Simulation summary

| crystal | symmetry | system | functional | remark | result |
|---|---|---|---|---|---|
| amorphous InGaZnO4 of low density (5.53 g/cm³) | - | O atom (bonded to 4 In; 3.25 Å from the defect) at an O vacancy (charge 0; the missing O was bonded to 2 In and 2 Zn; nearest metals In at 1.6 Å, In at 1.9 Å, Zn at 2.4 Å, Zn at 3.1 Å and Ga at 3.6 Å) | LAK on r2SCAN geometries | such values missed their lab check; a learned potential made the glass | quadrupole coupling C_Q of ¹⁷O -1.02 MHz |
| MoCl5···SiF2 reactant complex on the gas-phase insertion pathway to Mo(SiClF2)Cl4 | - | doublet | PBE0-D3(BJ)//ωB97X-D3(BJ) | not checked against measurements | enthalpy at 298 K relative to the separated reactants -27.1 kJ/mol |
| AlN(0001) with 3 NH2 + 1 NH3 per four top-layer Al atoms, one on each | - | etch step *Al + *NH2 + HF(g) + HF(g) → *Al-F + HF(g) + NH3(g) (HF turning NH2 into NH3, with a second HF as the proton's relay), 1.00 nm² cell | HSE06-D3(BJ)//r2SCAN+rVV10 | not checked against measurements; includes a rearrangement after desorption; the polar slab has an unscreened field | desorption energy of both gaseous products -1.16 eV |
| reaction CH2OH* → CH2* + OH* on Si/Ti-terminated C54-TiSi2(131) (axes a < b < c) | - | - | harmonic transition-state theory on optB88-vdW//rev-vdW-DF2 | the same calculation in rev-vdW-DF2 missed its lab check on barriers | log10 of the forward rate constant in s⁻¹ (200 °C) 9.4; log10 of the forward rate constant in s⁻¹ (300 °C) 10.0; log10 of the forward rate constant in s⁻¹ (400 °C) 10.5; log10 of the backward rate constant in s⁻¹ (300 °C, per site at unit coverages) -6.1 |
| ZrO2 in the tetragonal P42/nmc phase with 12.5% tin substitution on the cation sublattice | - | stress-free, one quasi-random Zr28Sn4O64 cell | HSE06 on r2SCAN+rVV10 geometries | the same calculation in r2SCAN+rVV10 missed its lab check | energy relative to the polar Pca21 phase 19.8 meV per formula unit |
| bare Cu(111) | - | reaction imidazole → C3H3N2* + H* (by C-H scission), 0.88 nm² cell | r2SCAN+rVV10 | this method missed its lab check on barriers | activation barrier (from the adsorbed state) 1.08 eV; transition-state energy (relative to the separated reactants) 0.05 eV |
| the gas-phase dissociative ionization e⁻ + SnH2Br → SnH2⁺ (as loosely held pieces) + Br + 2 e⁻ | - | - | CCSD(T)//ωB97X-D3(BJ) | not checked against measurements | thermochemical threshold energy at 0 K 9.99 eV |
| H-free amorphous silicon oxycarbide with 9 at.% C (Si42C10O64 model) | - | reaction Si-O + H2O → Si-OH + H-O of one molecule with one Si-O bond, at one 1.63 Å bond picked as typical, with the attacked Si bonded to 3 O and 1 C, and the leaving O to 2 Si at an angle of 139° to the bond | r2SCAN+rVV10 | this method missed its lab check on reaction energies; the glass is a bond-switching model; other bonds change too | reaction energy (from the free gas and the empty glass, negative if favourable) 0.34 eV |
| conversion of HF and InCl2(AsH2)(H2O) to AsH3 and InFCl2(H2O) in an aqueous medium | - | undissociated molecules at 1 mol/L in pure water, no explicit solvent | DLPNO-CCSD(T)/CBS//B3LYP-D4 plus ωB97M-V/SMD solvation | checked against only a few measurements; the continuum hydrates HF too weakly | Gibbs energy of reaction at 25 °C 16.5 kJ/mol |
| wurtzite gallium(III) nitride | - | Ga vacancy complexed with Mn replacing Ga, net spin 2 μB at charge -1 and 3 μB at charge -2 | HISS | the spin is unsure; may be a broken-symmetry spin state | mass-weighted displacement ΔQ between the charge states (-1/-2) 1.75 amu^½ Å; largest displacement of an atom between the charge states (-1/-2) 0.11 Å |
| outward hopping of atomic N at the W(110) facet | - | the most weakly bound atom of an adsorbed layer of 5.3 N atoms/nm² (3 per cell), with the others left on the surface, from its most stable site up to 2.15 Å deep to that on the surface | RPBE on rescaled rev-vdW-DF2 geometries | not checked against measurements | overall barrier (without zero-point energy) 0.73 eV |
| ruthenium metal (Ru) | P6_3/mmc | Mo solute–vacancy exchange jump into a neighboring Ru site, 2.64 Å jump with fractional vector 0.33, 0.67, 0.5 | RPBE + a wind-force scattering model | the same calculation in r2SCAN missed its lab check; its sign is often wrong in transition metals | electron-wind coefficient K, the wind's effective charge times the resistivity (negative if pushed along the electron flow) (current along the jump) 155 μΩ cm |
| monoclinic hafnium dioxide | P2_1/c | Ni replacing Hf, charge +2, spin 1, about C1 symmetry, nucleus: O with 3 Hf at 2.06 to 2.12 Å, 4.67 Å from the atom with the most spin | r2SCAN on HSE06 geometries | a lower, rearranged state exists; in a test radical the isotropic part was over 25% off the all-electron value | isotropic ¹⁷O hyperfine coupling a -8.99 MHz; axial ¹⁷O hyperfine coupling b (A∥ = a + 2b) -9.00 MHz |
| neutral Ga atom interacting with a neutral Lu atom in vacuum | - | lowest electronic state found, the interaction energy over the bare nuclei's repulsion | scalar-relativistic r2SCAN | not checked against measurements | screening function (0.8 Å apart) 0.0110; screening function (0.9 Å apart) 0.00749; screening function (1 Å apart) 0.00519; screening function (1.1 Å apart) 0.00362; screening function (1.2 Å apart) 0.00253; screening function (1.3 Å apart) 0.00178 |
| the gas-phase reaction Al(N(CH3)2)2Cp → AlCp + CH3N(CH3)N(CH3)CH3 | - | - | ωB97M-V//PBE0-D3(BJ) | not checked against measurements | reaction enthalpy at 298 K 257.4 kJ/mol |
| amorphous In-Zn-O with In:Zn = 1:3 | - | O atom (neighbours Zn at 1.99 Å (which has 3 O), Zn at 2.02 Å (4 O), In at 2.13 Å (6 O), In at 2.30 Å (6 O)), defect-free, quenched sample 4, 1 eV broadening, energy scale calibrated to ZnO's measured peak | r2SCAN with half a core hole | such values missed their lab check; a learned potential made the glass | onset of the O K-edge absorption (where the cross-section reaches 0.25 Mb) 531.79 eV; centroid of the O K-edge absorption (over 528 to 548 eV) 538.37 eV; peak energy of the O K-edge absorption (1st of 2 peaks) 534.4 eV; peak energy of the O K-edge absorption (2nd of 2 peaks) 539.3 eV |
| the reaction cyclo[CH(SiCl3)CHCHCHCH]* → cyclo[CH(SiCl2)CHCHCHCH]* + Cl* on Co/Si-terminated CoSi(100) | - | - | harmonic transition-state theory on RPBE//rev-vdW-DF2 | DFT didn't follow the whole path | log10 of the forward rate constant in s⁻¹ (200 °C) 1.5; log10 of the forward rate constant in s⁻¹ (300 °C) 3.3; log10 of the forward rate constant in s⁻¹ (400 °C) 4.6; log10 of the backward rate constant in s⁻¹ (300 °C, per site at unit coverages) -3.5; log10 of the reaction probability per collision from the gas (300 °C) -15.5 |
| AlF3 (bulk) | R-3c | etch reaction AlF3(s) + 3 CH3SH(g) → Al(SCH3)3(g) + 3 HF(g) | HSE06-D3(BJ)//r2SCAN+rVV10 | only r2SCAN+rVV10 has a lab check's verdict | overall reaction energy per atom removed 5.09 eV |
| the reaction Al(CH3)BrCl* → Al(CH3)Cl* + Br* on Al-terminated γ-TiAl(110) | - | - | rev-vdW-DF2 | this method missed its lab check | activation barrier from the adsorbed reactant 0.12 eV; energy of the transition state relative to the gas-phase reactant -1.64 eV |
| gas-phase dissociative ionization e⁻ + MoCl2(NMe2) → MoCl(NMe2)⁺ + Cl + 2 e⁻ | - | - | ωB97M-V//ωB97X-D3(BJ) | not checked against measurements | thermochemical threshold energy at 0 K 11.24 eV |
| 3R-stacked bilayer MoS2 (AbA BcB) | - | at +4% biaxial strain, sites lettered from the bottom, anions in capitals | DFT (LDA) | not checked against measurements | valence band maximum relative to the vacuum above -5.412 eV; conduction band minimum relative to the vacuum above -5.049 eV |
| hydroxylated α-Al2O3(1-102), with 4.1 terminal OH and 4.1 bridging OH per nm² | - | etch step *Al + *OH + HBr(g) → *Al-Br + H2O(g) (HBr turning OH into H2O), 1.22 nm² cell | rev-vdW-DF2//r2SCAN+rVV10 | not checked against measurements; a better way to the gas may need less | desorption energy of the gaseous product 1.40 eV |
| elemental silicon (Si) | Fd-3m | (111) cleavage, cut between atomic planes 2.36 Å apart | DFT-r2SCAN | on a k-mesh that may miss the band edges | computed band gap (at a rigid opening of 1.4 Å) 0.29 eV; computed band gap (at a rigid opening of 1.9 Å) 0.50 eV; computed band gap (at a rigid opening of 2.6 Å) 0.54 eV; computed band gap (at a rigid opening of 3.6 Å) 0.56 eV |
| gas-phase dissociative ionization e⁻ + i-C3F7 → CF3CCF3⁺ (rearranged) + F + 2 e⁻ | - | parent molecule: heptafluoroisopropyl radical | PBE0-D3(BJ)//ωB97X-D3(BJ) | not checked against measurements | thermochemical threshold energy at 0 K 13.09 eV |